1. Y$_{2}$InSe (Cmcm): r²SCAN+rVV10 permittivity at 633 nm (ε1) 0.08, permittivity at 633 nm (ε2) 9.9